DFT results

TiRh$_{4}$Zn$_{2}$Ge (space group P4/mmm, No. 123)
functional: r2SCAN
resistivity from phonons at 300 K (in the basal plane): 13.41 μΩ cm
resistivity from phonons at 300 K (along c): 10.26 μΩ cm
electron-phonon coupling constant λ: 0.154
electrons' mean free path at 300 K: 18.70 nm